formula	space group	method	enthalpy of formation [eV atom⁻¹]
Au2Mo4Ca	Amm2	r2SCAN	0.0